First-principles data

r²SCAN predicts that Rh solute atom at an Ir lattice site, coherent TB on (111), in Ir (space group Fm$\bar{3}$m) has a Bader charge of Rh (on the site nearest the fault plane) of 0.11 e, a distance from Rh to its nearest atom (on the site nearest the fault plane) of 2.72 Å, a Bader charge of Rh (far from the fault) of 0.14 e, a distance from Rh to its nearest atom (far from the fault) of 2.72 Å and a relaxation volume (far from the fault) of -0.5 Å³. rev-vdW-DF2//r²SCAN+rVV10 predicts that Cu(110) + 11.2 H/nm² (adsorbed on the bare surface) (0.72 nm² surface cell) (remark: r2SCAN+rVV10 missed its lab check on level shifts) has a work function of 5.34 eV and a change in work function from the unmodified surface of 0.61 eV. LDA predicts that wurtzite GaN alloyed with B at 6.25% of the cation sites (zero stress, single Ga$_{45}$B$_3$N$_{48}$ SQS, monodomain state) (remark: the same calculation in r2SCAN+rVV10 missed its lab check) has a piezoelectric constant d33 of 2.4 pm/V, a piezoelectric constant d31 of -1.3 pm/V, a piezoelectric constant d15 of -2.9 pm/V and a piezoelectric constant d33,f of a clamped film (along c) of 1.75 pm/V. RPBE-D3//r²SCAN+rVV10 predicts that FeCp2 adsorbed on hydroxylated α-Al2O3(0001), with 15.3 bridging OH per nm² (molecularly adsorbed at 0.73 per nm²) (remark: not checked against measurements) has an adsorption energy (negative if bound) of -0.77 eV.